First-principles data

1. Si7Ge9 (P3m1), +2.4% uniaxial strain along [0001]: r2SCAN+SOC energy relative to the unstrained cell 7.240 meV/atom, uniaxial stress, positive in tension 4.424 GPa